Calculated properties

Calculations on a neutral Se interstitial in MgSc<sub>5</sub>Se<sub>6</sub> (C2/m) (36 atoms per supercell) with optPBE-vdW yield an average DOS within approximately ±0.4 eV of the Fermi level of 0.519 states/eV per atom. With rVV10, we obtain for a nanosheet of Zr<sub>3</sub>TaS<sub>8</sub> (R-3m) (2 layers thick) an average DOS within approximately ±0.2 eV of the Fermi level of 0.376 states/eV per atom. With r2SCAN meta-GGA, we obtain for a neutral missing As atom in Ba<sub>4</sub>AsSe<sub>2</sub> (P2<sub>1</sub>/m) (28-atom supercell, elemental reference states) an E<sub>f</sub> of 3.86 eV. Calculations on Be<sub>2</sub>CuGaS<sub>4</sub> (I-42m) with PET-MAD-S 1.6+D3(BJ) (machine-learned potential) yield a K<sub>0</sub> of 92 GPa.